Simulation summary

amorphous In-Ga-Zn oxide (In:Ga:Zn = 2:3:1), O atom (bonded to 1 In and 2 Ga; 2.42 Å from the defect) at interstitial H (charge +1; as a hydroxyl; nearest metals Ga at 2.4 Å, Ga at 2.5 Å, Ga at 2.6 Å, In at 2.8 Å and Zn at 2.8 Å) / HSE06 on r2SCAN geometries (remark: such values missed their lab check; a learned potential made the glass) / electric quadrupole coupling constant C_Q of the O-17 nucleus: 5.04 MHz
amorphous 3:2:1 indium-gallium-zinc oxide, O atom (bonded to 3 In and 1 Ga; 3.66 Å from the defect) at an O vacancy (charge +2; the missing O was bonded to 2 In, 1 Ga and 1 Zn; nearest metals In at 2.5 Å, Zn at 2.5 Å, In at 2.6 Å, Ga at 3.1 Å and Ga at 3.1 Å) / r²SCAN (remark: such values missed their lab check; a learned potential made the glass) / electric quadrupole coupling constant C_Q of the O-17 nucleus: -1.88 MHz / electric-field-gradient (EFG) asymmetry η: 0.60
amorphous indium zinc oxide with an atomic In:Zn ratio of 1:2, O atom (bonded to 1 In and 3 Zn; 2.93 Å from the defect) at an O vacancy holding one H (charge +1; as H on metal; the missing O was bonded to 2 In and 2 Zn; nearest metals Zn at 1.9 Å, In at 2.1 Å, In at 2.2 Å, Zn at 2.7 Å and Zn at 3.4 Å) / r²SCAN (remark: such values missed their lab check; a learned potential made the glass; includes a lasting rearrangement of the glass) / electric quadrupole coupling constant C_Q of the O-17 nucleus: -2.09 MHz / electric-field-gradient (EFG) asymmetry η: 0.68
amorphous indium zinc oxide with an atomic In:Zn ratio of 2:1, O atom (bonded to 4 In; 3.25 Å from the defect) at an O vacancy (charge 0; the missing O was bonded to 2 In and 1 Zn; nearest metals In at 1.5 Å, In at 1.9 Å, Zn at 2.1 Å, Zn at 3.6 Å and In at 3.6 Å) / r²SCAN (remark: such values missed their lab check; a learned potential made the glass; includes a lasting rearrangement of the glass) / electric quadrupole coupling constant C_Q of the O-17 nucleus: 2.26 MHz / electric-field-gradient (EFG) asymmetry η: 0.73